Calculated properties

formula  space group  method  width of the photon-energy range with indefinite permittivity [eV]  chroma C*  CIELAB lightness  a* value  CIE b*  minimum plasma frequency over polarization directions [eV]
Y₃Si₄  Cmcm  r²SCAN  0.00  3  77  3  0.0  2.73